Simulation summary

According to r2SCAN+U shifted to the HSE06 gap, Sr8Cr3RuO16 [I422] has an ordinary refractive index at 589 nm of 2.62 and a nc(589 nm) of 2.38.
At the r2SCAN level, FeZn8 [Immm, orthorhombic] shows a Fe atomic magnetic moment μ(Fe) of 2.73 μ_B.